tetragonal KNa2RhH4 (potassium sodium rhodium hydride) [I4/m] by r2SCAN => D_calc 2.92 g/cm³, E_compound − E_competing phases 45 meV/atom, atomisation energy per atom 2.52 eV atom⁻¹
tetragonal PaNi2Si2 (protactinium nickel silicide) [I4/mmm] by r2SCAN => D_calc 9.09 g/cm³, E_compound − E_competing phases -87 meV/atom, atomisation energy per atom 5.79 eV atom⁻¹, density of states at the Fermi level 0.46 per eV per atom
tetragonal BaTiN2 (barium titanium nitride) [P4/nmm] by r2SCAN => D_calc 5.55 g/cm³, E_compound − E_competing phases -127 meV/atom, atomisation energy per atom 5.60 eV atom⁻¹
trigonal Nb2Pb2C (niobium lead carbide) [P-3m1] by r2SCAN => D_calc 9.86 g/cm³, atomisation energy per atom 5.47 eV atom⁻¹, density of states at the Fermi level 0.527 per eV per atom
tetragonal TiW4As4 (titanium tungsten arsenide) [I4/m] by r2SCAN => D_calc 11.82 g/cm³, E_compound − E_competing phases 70 meV/atom, atomisation energy per atom 5.56 eV atom⁻¹, density of states at the Fermi level 0.42 per eV per atom
tetragonal NdGaSi (neodymium gallium silicide) [I41md] by r2SCAN => D_calc 6.36 g/cm³, E_compound − E_competing phases -23 meV/atom, density of states at the Fermi level 0.14 per eV per atom
rhombohedral SrCaO2 (strontium calcium oxide) [R-3m] by r2SCAN+rVV10 => D_calc 4.34 g/cm³, E_compound − E_competing phases 28 meV/atom, atomisation energy per atom 5.60 eV atom⁻¹
tetragonal intermetallic BaIr2Sn2 [I4/mmm] by r2SCAN => D_calc 10.49 g/cm³, E_compound − E_competing phases 27 meV/atom, atomisation energy per atom 5.03 eV atom⁻¹, density of states at the Fermi level 0.27 per eV per atom
monoclinic PbCuI3 (lead copper iodide) [C2/m] by r2SCAN+rVV10 => D_calc 5.92 g/cm³, E_compound − E_competing phases 50 meV/atom, atomisation energy per atom 2.79 eV atom⁻¹
SrAu3Ge [P4/nmm] by PBE => D_calc 10.93 g/cm³, E_compound − E_competing phases -18 meV/atom, atomisation energy per atom 3.42 eV atom⁻¹, density of states at the Fermi level 0.44 per eV per atom
tetragonal CdP2O6 [I-4] by r2SCAN => D_calc 2.67 g/cm³, E_compound − E_competing phases 78 meV/atom, atomisation energy per atom 4.86 eV atom⁻¹; vs experiment: CdP2O6 (orthorhombic, P212121): density 3.88 g/cm³ (X-ray diffraction)
tetragonal ZrSBr [I-4m2], non-spin-polarized by r2SCAN => D_calc 4.34 g/cm³, atomisation energy per atom 5.00 eV atom⁻¹, density of states at the Fermi level 0.132 per eV per atom
defect chalcopyrite HgAl2Se4 [I-4] by vdW-DF-cx => D_calc 5.33 g/cm³, E_compound − E_competing phases -14 meV/atom; vs experiment: HgAl2Se4 (spinel, Fd-3m): density 6.06 g/cm³ (metastable high-pressure phase, X-ray density)
tetragonal intermetallic RhPb2 [I4/mcm] by r2SCAN => D_calc 12.92 g/cm³, E_compound − E_competing phases 12 meV/atom, atomisation energy per atom 3.80 eV atom⁻¹, density of states at the Fermi level 0.49 per eV per atom
monoclinic Rb2AgSbCl6 [P21/c] by r2SCAN+rVV10 => D_calc 3.56 g/cm³, E_compound − E_competing phases 3 meV/atom, atomisation energy per atom 3.08 eV atom⁻¹
TlBiTe2 [R-3m] by r2SCAN => D_calc 7.78 g/cm³, E_compound − E_competing phases -40 meV/atom, atomisation energy per atom 2.58 eV atom⁻¹; vs experiment: density 8.06 g/cm³ (rhombohedral, experimental density)
cubic SnS (tin sulfide) [P213] by r2SCAN => D_calc 4.53 g/cm³, E_compound − E_competing phases 38 meV/atom, atomisation energy per atom 3.56 eV atom⁻¹; vs experiment: SnS (Pnma): cohesive energy 682 kJ/mol (heats of formation); SnS (orthorhombic, Pnma): density 5.22 g/cm³ (298 K)
tetragonal BaCu4S3 (barium copper sulfide) [P4/mmm] by r2SCAN => D_calc 5.88 g/cm³, E_compound − E_competing phases 56 meV/atom, atomisation energy per atom 4.04 eV atom⁻¹
cubic Sc3PbB (scandium lead boride) [Pm-3m] by r2SCAN+rVV10 => D_calc 5.80 g/cm³, E_compound − E_competing phases -32 meV/atom, atomisation energy per atom 5.04 eV atom⁻¹, density of states at the Fermi level 0.22 per eV per atom
tetragonal LaIrGe3 (lanthanum iridium germanide) [I4mm] by r2SCAN+rVV10 => D_calc 9.22 g/cm³, E_compound − E_competing phases -67 meV/atom, atomisation energy per atom 5.59 eV atom⁻¹, density of states at the Fermi level 0.28 per eV per atom
Li2WO4 [R-3] by r2SCAN => D_calc 4.60 g/cm³, E_compound − E_competing phases -33 meV/atom, atomisation energy per atom 5.63 eV atom⁻¹
Th3N3H2 [R3m] by r2SCAN+rVV10 => D_calc 9.87 g/cm³, atomisation energy per atom 6.26 eV atom⁻¹, density of states at the Fermi level 0.24 per eV per atom
tetragonal BaLa2ZnO5 (barium lanthanum zinc oxide) [I4/mcm] by r2SCAN => D_calc 6.74 g/cm³, E_compound − E_competing phases -18 meV/atom, atomisation energy per atom 5.91 eV atom⁻¹
trigonal K3YV2O8 (potassium yttrium vanadium oxide) [P-3m1] by r2SCAN => D_calc 3.17 g/cm³, E_compound − E_competing phases 6 meV/atom, atomisation energy per atom 5.57 eV atom⁻¹